Calculated properties

r²SCAN gives ScRhPdZn (space group F-43m) a 11 component of the elastic stiffness tensor in Voigt notation of 154 GPa, a 12 component of the elastic stiffness tensor in Voigt notation of 153 GPa and a 44 component of the elastic stiffness tensor in Voigt notation of 71.0 GPa. r²SCAN+U gives CaCrTi(PO4)3 (space group R3c) a conduction-band effective mass parallel to the ab plane of 19 m_0 and an electron mass parallel to the c-axis of 15 m_0. r²SCAN predicts that Au3Ca2Ga4Pt (space group P-4m2, no. 115) has an imaginary part of the interband dielectric function at 0.5 eV of 86, an imaginary part of the interband dielectric function at 0.75 eV of 69, an imaginary part of the interband dielectric function at 1 eV of 46, an imaginary part of the interband dielectric function at 1.25 eV of 26, an imaginary part of the interband dielectric function at 1.5 eV of 20 and an imaginary part of the interband dielectric function at 2 eV of 14. r²SCAN predicts that Cu4MgY3 (space group R-3m, no. 166) has a ΔEf of -0.18 eV per atom. r²SCAN+U+rVV10 predicts that Tl2CoBr4 (space group P21/m) has a size of the spin moment per cobalt atom with spin-orbit interaction included of 2.57 Bohr magnetons. r²SCAN+SOC gives HO4RbSe (space group P212121, no. 19) a valence-band spin splitting Δv of 4 meV and a conduction-band spin splitting Δc of 0.00 meV. r²SCAN+U predicts that MgCoFe4O8 (space group R3m) has an electron effective mass of 2.60 m_0. r²SCAN predicts that Au6Cu (space group P4/mmm, no. 123) has an Au–Au nearest-neighbor distance of 2.80 angstrom and a nearest-neighbour Cu–Au distance of 2.81 angstrom. r²SCAN+rVV10 predicts that FeMnSe4 (space group P2/m, no. 10) has a Mn 3d electron count per atom (filled states) of 5.3, a DOS-weighted average of E − EF over occupied Mn 3d states of -3.57 eV, a Fe 3d electron count per atom (filled states) of 6.5, a DOS-weighted average of E − EF over occupied Fe 3d states of -3.13 eV, a Se 4p electron count per atom (filled states) of 4.5 and a DOS-weighted average of E − EF over occupied Se 4p states of -3.39 eV. HSE06 gives Ge2MgNiO6 (space group C2/c, no. 15) a calculated band gap of 4.09 eV. r²SCAN+rVV10 gives SnSr3Te4 (space group P4/mmm, no. 123) a mean Sr Bader volume of 20.3 Å^3, a mean Sn Bader volume of 27.9 Å^3 and a mean Te Bader volume of 49.5 Å^3. r²SCAN+rVV10 predicts that Ba2InTe5Ti (space group Cmc21, no. 36) has a Ba 5p electron count per atom (filled states) of 6.0, a centroid of the occupied Ba 5p PDOS (E_VBM = 0) of -13.49 eV, an In 5s electron count per atom (filled states) of 1.1, a centroid of the occupied In 5s PDOS (E_VBM = 0) of -6.56 eV, an In 5p electron count per atom (filled states) of 1.8 and a Ti 3d electron count per atom (filled states) of 2.7. r²SCAN gives BiZr3 (space group P21/m, no. 11) a modulus of rigidity of 37.7 GPa, a Young's modulus (Y) of 98.8 GPa, a Poisson ratio (ν) of 0.31, a D_calc of 8.31 g/cc, a bulk modulus of 85.0 GPa and an A^U of 1.5. r²SCAN+rVV10 predicts that Br12La7Mn (space group P-1, no. 2) has a magnetisation μ0M of 0.012 T and a DOS spin polarization at EF of -7 %. r²SCAN predicts that Fe4Co5 (space group I4/mmm) has a magnetisation μ0M of 2.36 T and a DOS spin polarization at EF of -58 %. r²SCAN+U+rVV10 gives I5NiRb2 (space group I4mm, no. 107) a Ni 3d partial density of states at the Fermi level per eV per Ni atom of 0.041 and an I 5p partial density of states at the Fermi level per eV per I atom of 0.13. r²SCAN predicts that Ir2PdSc3 (space group P4/mmm, no. 123) has a K0 of 155 GPa. r²SCAN gives Ir7Y3Zn2 (space group R-3m, no. 166) an Y 4d electron count per atom (filled states) of 2.1, a DOS-weighted average of E − EF over occupied Y 4d states of -2.99 eV, an Ir 5d electron count per atom (filled states) of 8.0, a DOS-weighted average of E − EF over occupied Ir 5d states of -3.08 eV, a Zn 3d electron count per atom (filled states) of 9.9 and a DOS-weighted average of E − EF over occupied Zn 3d states of -7.43 eV. r²SCAN gives Ir5MgSc4 (space group P4/mmm, no. 123) an average volume per atom of 16.2 Å³/atom. r²SCAN+rVV10 predicts that CoC4N2H4Cl2 (space group Cmmm, no. 65) has a hole mass parallel to the c-axis of 7.3 m_0. r²SCAN gives Ag9SrZn2 (space group I41/amd, no. 141) a L* value of 95, a CIELAB a* of 0.00, a yellowness (b*) of 3 and a chroma (C*ab) of 3. r²SCAN gives Ir2Si3Y3 (space group Cmcm, no. 63) an Y 4d electron count per atom (filled states) of 2.1, a DOS-weighted average of E − EF over occupied Y 4d states of -2.69 eV, an Ir 5d electron count per atom (filled states) of 8.1, a DOS-weighted average of E − EF over occupied Ir 5d states of -3.33 eV, a Si 3p electron count per atom (filled states) of 2.9 and a DOS-weighted average of E − EF over occupied Si 3p states of -3.46 eV. r²SCAN predicts that Mo3Ti2V2 (space group R-3m, no. 166) has a L* value of 80, a CIELAB a* of 1, a yellowness (b*) of 1 and a chroma (C*ab) of 1. r²SCAN predicts that Au2Pd3Sc4 (space group C2/m, no. 12) has an average volume per atom of 18.1 Å³/atom. r²SCAN gives Pt3GaB (space group R32) a Pt 5d electron count per atom (filled states) of 8.9, a DOS-weighted average of E − EF over occupied Pt 5d states of -4.00 eV, a Ga 4s electron count per atom (filled states) of 1.3, a DOS-weighted average of E − EF over occupied Ga 4s states of -6.95 eV, a Ga 4p electron count per atom (filled states) of 2.0 and a DOS-weighted average of E − EF over occupied Ga 4p states of -4.23 eV. r²SCAN gives TaVC (space group P3m1) a plasma energy of 2.97 eV, a Fermi velocity vF (rms) of 3.81 ×10⁵ m/s, a product of resistivity and mean free path of 23.2 ×10⁻¹⁶ Ω m², a smallest principal plasma frequency of 2.88 eV, a largest intraband plasma frequency of 3.15 eV and a resistivity–mean free path product along the best axis of 21.0 ×10⁻¹⁶ Ω m². r²SCAN predicts that SrAg4Bi (space group F-43m) has an average volume per atom of 22.4 Å³/atom. r²SCAN predicts that Nb5Ge2Sb (space group I4/mcm) has a modulus of rigidity of 96.0 GPa, a Young's modulus (Y) of 245 GPa, a Poisson ratio (ν) of 0.28, a D_calc of 8.63 g/cc, a bulk modulus of 183 GPa and an A^U of 0.05. r²SCAN predicts that Al3Ba5F19 (space group I4/m, no. 87) has a bulk modulus of 62.0 GPa. r²SCAN predicts that zinc-blende BePo (space group F-43m, no. 216) has an E_above_hull of 0.0 meV/atom, an atomization energy per atom of 3.11 eV per atom, a D_calc of 7.16 g/cc and a formation energy per atom including spin-orbit coupling of 0.000 eV per atom. Measurements on it find a density of 7.3 g/cm³ (sphalerite). r²SCAN predicts that BaCrN4Th (space group P21/m, no. 11) has an electron effective mass mn* (density of states) of 3.3 m_0, an effective density of states in the conduction band at 300 K of 1.5e+20 cm^-3, an energy difference between the first and second conduction bands of 0.28 eV, a hole eff. mass of 2.1 m_0, a DOS effective mass m*_DOS (holes) of 6.0 m_0 and an effective density of states for holes at T = 300 K of 3.7e+20 cm^-3. r²SCAN predicts that AuHf4Si4 (space group C2/m, no. 12) has an avg. Bader charge (Hf) of 1.44 e, an avg. Bader charge (Au) of -1.48 e and an avg. Bader charge (Si) of -1.07 e.